Computed values

Formula; Space group; Case; Method; Density of states within about 0.2 eV of the Fermi energy [states/eV per atom]
Zn₄Rh₅Mg(110) surface; P4/mmm; 4.2 Å film; HSE06; 0.506
LaRh2SbAs; P4/nmm; (100) surface, 8.8 Å film; PBEsol; 0.622
MnCoS2; P-4m2; sheet, 1 layer; r2SCAN+rVV10; 0.566
SnCuPt₄(010) surface; C2/m; 9.4 Å film; LDA; 0.672